First-principles data

formula & space group & theory & result \\
\hline
CdIn$_2$I$_8$ & P$\bar{3}$ & rev-vdW-DF2 & D$_{calc}$ 4.50 g/cc \\
Cs$_2$K$_5$O$_2$I$_3$ & I4/mmm & r²SCAN+rVV10 & D$_{calc}$ 3.49 g/cc; energy above the lowest-energy combination of other phases 1 meV/atom; E$_{coh}$ 2.86 eV per atom \\
W$_2$MoTc & Fm$\bar{3}$m & r²SCAN & D$_{calc}$ 15.12 g/cc; energy above the lowest-energy combination of other phases 21 meV/atom; E$_{coh}$ 6.94 eV per atom; total DOS at the Fermi energy 0.73 per eV per atom \\
SrMgAl2 & Cmcm & r²SCAN & D$_{calc}$ 2.59 g/cc; energy above the lowest-energy combination of other phases 29 meV/atom; E$_{coh}$ 2.87 eV per atom; total DOS at the Fermi energy 0.46 per eV per atom \\
Hf3B2N2 & R3m & r²SCAN & D$_{calc}$ 12.60 g/cc; E$_{coh}$ 7.32 eV per atom; total DOS at the Fermi energy 0.169 per eV per atom \\
NaZr2N3 & C2/m & GGA-PBEsol & D$_{calc}$ 5.62 g/cc \\
Dy$_2$MgO$_2$Cl$_4$ & P$\bar{3}$m1 & rev-vdW-DF2 & D$_{calc}$ 4.71 g/cc \\
LuCdCBr & P$\bar{3}$m1 & r²SCAN+D4 & D$_{calc}$ 7.88 g/cc \\